First-principles data

Formula & Symmetry & Case & Theory & Calculated VBM–CBM gap [eV] & experimental value \\
\hline
tetragonal RuW & P4/mmm & - & PBE+SOC & 0.00 & RuW (phase not stated): band gap = 0 eV (a metal, no gap) \\
CdZnCl4 & - & sheet & r²SCAN & 4.69 & - \\